DFT results

* Pb6S5Se (space group C2/m), -1.5% biaxial strain in the (100) plane: PBEsol total energy per atom referenced to zero strain 4.253 meV/atom, mean biaxial stress (tension positive) -1.733 GPa
* Sn3SiO8 (space group Cmmm), +2% biaxial strain in the (100) plane: rigid-ion Morse (force field) total energy per atom referenced to zero strain 12.43 meV/atom, mean biaxial stress (tension positive) 8.727 GPa
* vanadium tantalum oxide VTaO₄ (space group No. 119), biaxial ε∥ = -2%, (110) plane: MACE-MPA-0 (machine-learned potential) total energy per atom referenced to zero strain 5.634 meV/atom, mean biaxial stress (tension positive) -3.508 GPa
* Ge₃Si (space group No. 31), uniaxially strained by +0.75% along [001]: MACE-MPA-0 (machine-learned potential) total energy per atom referenced to zero strain 0.469 meV/atom, stress along the uniaxial loading direction (positive for tension) 0.877 GPa
* Na₂CaNI (space group No. 123), uniaxially strained by +1.5% along [100]: PBEsol (remark: doubtful: it includes the strain energy of another functional's geometry) total energy per atom referenced to zero strain 2.419 meV/atom
* CdZn7Te8 (space group R3m), -1% biaxial strain in the (0001) plane: bond-order (force field) total energy per atom referenced to zero strain 1.609 meV/atom, mean biaxial stress (tension positive) -0.943 GPa
* Au2Pb (space group Fd-3m), +1.6% biaxial strain in the (001) plane: PET-OMAD-S (machine-learned potential) total energy per atom referenced to zero strain 0.938 meV/atom, mean biaxial stress (tension positive) 0.474 GPa
* nickel hafnium titanium oxide Ni₂HfTiO₆ (space group No. 146), biaxial ε∥ = +0.8%, (0001) plane: PET-OMat-S (machine-learned potential) total energy per atom referenced to zero strain 1.572 meV/atom, mean biaxial stress (tension positive) 2.936 GPa